When the (101) facet of tetragonal Ti₄Ru₅Si in #123 (11.9 Å thin film) is calculated with DFT (r2SCAN), the work function Φ is 3.59 eV.

We ran r2SCAN+D3(BJ) on Cs3AgAuI in C2/c (remark: doubtful: it includes the strain energy of another functional's geometry) and found that its ΔE_mix vs. C2/c Cs₃Au₂I and C2/c Cs₃Ag₂I is 1.168 meV per atom.